{"formula": "LaPdAl2", "sg": "Cmcm", "xc": "r²SCAN", "Re εr at 633 nm wavelength": -3.9, "imaginary part of the dielectric function at 633 nm": 21}
{"formula": "Sr2Ir2Ge2B", "sg": "C2/m", "xc": "r²SCAN", "Re εr at 633 nm wavelength": 4.0, "imaginary part of the dielectric function at 633 nm": 10}
{"formula": "Sc10RuAl3", "sg": "P6_3/mmc", "xc": "r²SCAN", "Re εr at 633 nm wavelength": -3.0, "imaginary part of the dielectric function at 633 nm": 22}
{"formula": "Hf2Au2Al", "sg": "Cmmm", "xc": "r²SCAN", "Re εr at 633 nm wavelength": -0.65, "imaginary part of the dielectric function at 633 nm": 16}
{"formula": "SrInSi", "sg": "C2/m", "xc": "r²SCAN", "Re εr at 633 nm wavelength": -0.21, "imaginary part of the dielectric function at 633 nm": 12}
{"formula": "YPdCuZn", "sg": "R3m", "xc": "r²SCAN", "Re εr at 633 nm wavelength": -6.2, "imaginary part of the dielectric function at 633 nm": 9.3}
{"formula": "CaYPt2", "sg": "Amm2", "xc": "r²SCAN", "Re εr at 633 nm wavelength": 7.6, "imaginary part of the dielectric function at 633 nm": 19}
{"formula": "ZrMnIr2", "sg": "P4/mmm", "xc": "r²SCAN", "Re εr at 633 nm wavelength": 16, "imaginary part of the dielectric function at 633 nm": 25}
{"formula": "YNiRhSn", "sg": "F-43m", "xc": "r²SCAN", "Re εr at 633 nm wavelength": 1.5, "imaginary part of the dielectric function at 633 nm": 16}
{"formula": "Nb3Rh4Pd", "sg": "Pmma", "xc": "r²SCAN", "Re εr at 633 nm wavelength": -0.14, "imaginary part of the dielectric function at 633 nm": 33}
{"formula": "MnCu2Al3", "sg": "P4/mmm", "xc": "r²SCAN", "Re εr at 633 nm wavelength": -5.0, "imaginary part of the dielectric function at 633 nm": 26}
{"formula": "Pd6PtGa2", "sg": "Fmmm", "xc": "r²SCAN", "Re εr at 633 nm wavelength": -9.6, "imaginary part of the dielectric function at 633 nm": 17}